Computed values

[DFT-r2SCAN] InGaZnO4 (amorphous, low density, 5.24 g/cm³), O atom (bonded to 2 In and 1 Ga; 3.17 Å from the defect) at an O vacancy (charge 0; the missing O was bonded to 1 In, 1 Ga and 1 Zn; nearest metals Zn at 1.7 Å, In at 1.7 Å, Ga at 2.8 Å, In at 3.1 Å and Ga at 3.3 Å) (remark: not checked against measurements; a learned potential made the glass; with the core hole its sign may differ): initial-state chemical shift of the O 1s binding energy from its mean in the defect-free film = 0.47 eV, initial-state O 1s core-level binding energy shift relative to the same atom in the defect-free structure = 0.11 eV